Task: estimate the LAK result for interstitial oxygen in an a-HfO2 stack contacted on both sides by Ti3AlC(001) electrodes (4.0 Å inside the electrode from interface 1, 7.2×10¹³ per cm²) (remark: one site in one model).
Answer: Bader partial charge of O -1.61 e

Q: What does r2SCAN give for In interstitial in a-Si4O5N2 (mean over cells' lowest sites) (remark: not checked against measurements; a learned potential made the glass)?
A: The (+2/+1) double donor level above the valence band is 0.05 eV.